Simulation summary

Crystal & Symmetry & Theory & Mean separation ⟨d⟩ between chlorine and its 3 closest neighbors [angstrom] & Mean separation ⟨d⟩ between bromine and its 3 closest neighbors [angstrom] \\
\hline
La2Br5Cl & Pm & PBEsol & 2.958 & 3.081 \\
LaBr2Cl & Pm & PBEsol & 2.950 & 3.075 \\